| compound | symmetry | functional | mixing energy relative to CdHg₃STe₃ and CdZn₃STe₃ in the Amm2 structure [meV per atom] |
|---|---|---|---|
| CdZn2HgSTe3 | Amm2 | LDA | 10.29 |